Simulation summary

ordered In0.4Al0.6P0.4As0.6 (Cm, No. 8); PBE+D3(BJ); conduction-band effective mass 0.09 m₀
Zr2Ti2CrN5 (Immm, No. 71), (010) face, 4.4 Å thick; DFT-r2SCAN (remark: doubtful: it includes the strain energy of another functional's geometry); surface energy per unit area 1.37 J/m^2